Computed values

DFT (r2SCAN) predicts that As substituting for Ge (site 1 of 3) in SnGe7 (R3) (1 in 28) has a density of states within about 0.4 eV of the Fermi level of 0.234 states/eV per atom.